Computed values

crystal, symmetry, case, functional, remark, result
In2TeS, Pmn21, -, DFT (r2SCAN), -, lowest q = 0 optical phonon frequency ν_opt (minus sign if imaginary) 33.96 1/cm; average electronic part of the relative permittivity 9.776; mean long-wavelength refractive index 3.127
TaZr3Ti2N6, "P-3m1, no. 164", -, PET-OMat-S (machine-learned potential), -, bulk modulus 260 GPa
La3C, "R-3m, no. 166", -, hybrid DFT (HSE06), -, calculated E_g 0.00 eV
chalcopyrite ZnSnP2, "I-42d, no. 122", uniaxially strained by +1.6% along [001], PET-OMat-S (machine-learned potential), -, lowest q = 0 optical phonon frequency ν_opt (minus sign if imaginary) 81.31 1/cm
CdMg2S2O, "Cm, no. 8", -, DFT (r2SCAN), doubtful, static dielectric constant ε_0 8.0
AuPd, I41/amd, on the lattice of AuCu, hybrid DFT (HSE06), without LO-TO splitting, maximum zone-center phonon frequency (no LO-TO splitting) 214 1/cm
Nb3In, "Cmmm, no. 65", -, LAK, doubtful: it includes the strain energy of another functional's geometry, E_form 0.02 eV per atom
RaAl2Br6, "R3, no. 146", -, r²SCAN+D3(BJ), -, lowest q = 0 optical phonon frequency ν_opt (minus sign if imaginary) 17.63 1/cm
AsSeBr, "R3m, no. 160", -, SOGGA, -, calculated E_g 0.95 eV
CsLiCdS2, P3m1, -, MS1, -, calculated E_g 2.14 eV
CaYNi2, P4/mmm, on the lattice of CaYPt2, DFT (r2SCAN), without LO-TO splitting, maximum zone-center phonon frequency (no LO-TO splitting) 194 1/cm
SnTe2, "P21/c, no. 14", -, HSEsol+SOC, -, calculated E_g 0.51 eV
TaPt2, "Immm, no. 71", strained +3.6% in shear between [100] and [010], PET-MAD-S 1.6 (machine-learned potential), -, total energy per atom referenced to zero strain 8.409 meV per atom; τ 4.705 GPa
EuMn2Sb2, "P-3m1, no. 164", -, r²SCAN+SOC, not the ground state, magnetic moment 3.09 μB per atom
PbMnF6, "R-3, no. 148", -, DD-RSH-CAM, -, maximum local spin moment 3.127 Bohr magnetons
InGa3P3Sb, Pm, -, PET-OMat-S (machine-learned potential), -, E_form -0.23 eV per atom